Computed values

We ran WC on B1 BeO and found that its ΔE relative to the ZB phase is 413.5 meV per atom.
We ran PBEsol+D3(BJ) on MgTe (space group R3m) and found that its ΔE relative to the ZB phase is 1.28 meV per atom.
When NiAs-type MgSe (space group P63/mmc) is calculated with LDA, the ΔE relative to the ZB phase is -48.82 meV per atom.
We ran MACE-MPA-0 (machine-learned potential) on B1 BeTe and found that its ΔE relative to the ZB phase is 476.9 meV per atom.
When ZnSe (space group P4₂/mnm) is calculated with Stillinger-Weber (force field), the ΔE relative to the ZB phase is 151.9 meV per atom.
When NiAs-type AlAs (space group P6₃/mmc) is calculated with HSE06 (remark: doubtful: it includes the strain energy of another functional's geometry), the ΔE relative to the ZB phase is 308.7 meV per atom.
We ran GFN1-xTB (tight binding) on InP (space group P4₂/mnm) and found that its ΔE relative to the ZB phase is 86.29 meV per atom.
When wurtzite GaP (space group P63mc) is calculated with rSCAN, the ΔE relative to the ZB phase is 9.71 meV per atom.
We ran GFN1-xTB (tight binding) on AlP (space group P4₂/mnm) and found that its ΔE relative to the ZB phase is 41.79 meV per atom.
We ran PET-OMAD-S (machine-learned potential) on BP (space group P6₃/mmc) and found that its ΔE relative to the ZB phase is 1144 meV per atom.
We ran WC on WZ GaAs (remark: doubtful: it includes the strain energy of another functional's geometry) and found that its ΔE relative to the ZB phase is 10.78 meV per atom.
We ran rev-vdW-DF2 on wurtzite HgS (space group P6₃mc) and found that its ΔE relative to the ZB phase is 3.55 meV per atom.
When BeSe (space group P3̄m1) is calculated with rev-vdW-DF2, the ΔE relative to the ZB phase is 107.5 meV per atom.
When rock-salt GaSb is calculated with RPA@r²SCAN, the ΔE relative to the ZB phase is 269.2 meV per atom.
We ran PET-OMat-S (machine-learned potential) on wurtzite BAs and found that its ΔE relative to the ZB phase is 8.63 meV per atom.
When AlSb (space group P4₂/mnm) is calculated with r²SCAN+D3(BJ) (remark: doubtful: it includes the strain energy of another functional's geometry), the ΔE relative to the ZB phase is 86.48 meV per atom.